Simulation summary

crystal	system	method	remark	result
gas-phase reaction Si(OiPr)4 → Si(OiPr)3 + OiPr	-	CCSD(T)//PBE0-D3(BJ)	not checked against measurements	BDE at 298 K 540.3 kJ mol⁻¹
an O vacancy in amorphous In-Ga-Zn oxide (In:Ga:Zn = 4:1:1)	mean over 6 sites with 4 In around the O site	HSE	a learned potential made the glass; not checked against measurements; the RPA puts such levels lower in energy; leaves out sites that trap nothing; some of its traps are shallow in r2SCAN, and may ionise in a larger cell	trap depth E_c − E_t (0/+2) -0.45 eV